{"formula": "non-crystalline SiO₂ with free OH at an areal density of 1.4 nm⁻²", "case": "etch step (*O)2SiF2 + H2O(g) → (*O)SiF2(OH) + *OH (H2O breaking the Si-O back bond; once the site has reacted with 1 HF), reacting Si: initial d(Si-F) = 1.58, 1.58 Å, d(Si-O) = 1.59, 1.61 Å, 1.61 Å bond broken, 1.45 nm² supercell", "xc": "rev-vdW-DF2//r2SCAN+rVV10", "remark": "r2SCAN+rVV10 missed its lab check on barriers; one patch of a glass that a learned potential made; one site of one small amorphous model; the surface is metastable, as it has a lower form", "activation energy from the adsorbed state [eV]": 1.11, "transition-state energy relative to the separated reactants [eV]": 0.67, "reverse barrier height [eV]": 1.50, "overall reaction barrier, taken as the greatest climb from any state to one after it [eV]": 1.11}